θ-Al2O3 (C2/m), (110) surface, 8.5 Å film | LDA | conduction band minimum below the vacuum level 3.44 eV; vs experimental value: Al2O3 (phase not stated): electron affinity 1 eV
RbYCdAs2 (Cmc21), (010) surface plane, slab thickness = 7.5 Å | PBE0@PBE | conduction band minimum below the vacuum level 2.37 eV
In2SeS (P-3m1), sheet, 1 layer | PBEsol+D3(BJ) (remark: doubtful) | conduction band minimum below the vacuum level 4.62 eV
WSeTe (Pm), sheet, 2 layers | PBEsol | conduction band minimum below the vacuum level 3.75 eV
PtS2 (platinum(IV) sulfide) (P-3m1), two-dimensional crystal, thickness of 3 layers | PBEsol | conduction band minimum below the vacuum level 4.99 eV
cubic dimagnesium silicide, (110) surface plane, slab thickness = 4.5 Å | RPBE | conduction band minimum below the vacuum level 3.07 eV
Bi2Te2S (R3m), two-dimensional crystal, thickness of 3 layers | PBE+D3(BJ) (remark: doubtful) | conduction band minimum below the vacuum level 4.12 eV
ordered Si0.5Ge0.5O2 (P21), (100) surface plane, slab thickness = 4.3 Å | HSE06@PBE | conduction band minimum below the vacuum level 3.33 eV